According to B3LYP, KTbS2 (space group R-3m) has a ρ of 4.02 g/cm³.
At the r²SCAN level, Ti3AlGeSi4 (space group Cmc21) shows a ρ of 4.46 g/cm³, a signed distance to the hull of all other phases (positive above) of 23 meV atom⁻¹, a cohesion energy of 4.99 eV per atom and a DOS(E_F) of 0.24 per eV per atom.
At the r²SCAN level, Cs7AuSn8I8O48 (space group C2) shows a ρ of 4.88 g/cm³, a signed distance to the hull of all other phases (positive above) of 69 meV atom⁻¹ and a cohesion energy of 3.58 eV per atom.
At the rev-vdW-DF2 level, Pt4Br7F9 (space group Pm) shows a ρ of 6.83 g/cm³ and a signed distance to the hull of all other phases (positive above) of 10 meV atom⁻¹.
According to r2SCAN+U+rVV10, MnV2F12 (space group P21) has a ρ of 3.46 g/cm³ and a signed distance to the hull of all other phases (positive above) of -1 meV atom⁻¹.
According to r²SCAN, TaS2 (space group P63/mmc) has a ρ of 6.61 g/cm³, a signed distance to the hull of all other phases (positive above) of -20 meV atom⁻¹, a cohesion energy of 5.82 eV per atom and a DOS(E_F) of 0.55 per eV per atom. When it is measured, the density is 6.86 g/cm³ (hexagonal). When TaS2 (phase not stated) is measured, the cohesive energy is 5.87 eV per atom.
According to rev-vdW-DF2, Bi2Se3 (space group P-3c1) has a ρ of 7.13 g/cm³ and a signed distance to the hull of all other phases (positive above) of 16 meV atom⁻¹. When Bi2Se3 (tetradymite, R-3m) is measured, the density is 7.51 g/cm³.
According to r2SCAN+rVV10, RbHgI3 (space group P4/mmm) has a ρ of 5.66 g/cm³, a signed distance to the hull of all other phases (positive above) of 25 meV atom⁻¹ and a cohesion energy of 2.06 eV per atom.
According to r²SCAN, NdYGe2 (space group Pmn21) has a ρ of 6.57 g/cm³, a signed distance to the hull of all other phases (positive above) of 6 meV atom⁻¹ and a DOS(E_F) of 0.46 per eV per atom.
At the r²SCAN level, Sr2GdRuO6 (space group P21/c) shows a ρ of 6.30 g/cm³, a signed distance to the hull of all other phases (positive above) of -15 meV atom⁻¹ and a cohesion energy of 5.77 eV per atom.
According to r²SCAN, Ni2Pd3Be3 (space group P4/mmm) has a ρ of 8.85 g/cm³, a signed distance to the hull of all other phases (positive above) of 53 meV atom⁻¹, a cohesion energy of 4.53 eV per atom and a DOS(E_F) of 0.43 per eV per atom.
At the r²SCAN level, KTi9Ta3C8O6 (space group P31m) shows a ρ of 5.88 g/cm³, a signed distance to the hull of all other phases (positive above) of 57 meV atom⁻¹, a cohesion energy of 7.08 eV per atom and a DOS(E_F) of 0.21 per eV per atom.